Computed values

r2SCAN gives CuTaVO6 (space group P1) (remark: not the ground state; doubtful: it includes the strain energy of another functional's geometry) an enthalpy of mixing ΔH_mix from the P-1 end members CuV2O6 and CuTa2O6 of 19.90 meV per atom.